Computed values

According to HSE06, an indium–nitrogen defect pair (In_{Zn}–N_{O}) in wurtzite ZnO (global-minimum configuration found for each charge state) (remark: its two charges lie on unlike sites or axes; it may have changed its form; not checked against measurements) has a defect level E(+1/0) − Ev, (001) biaxial strain of -2% of 0.571 eV.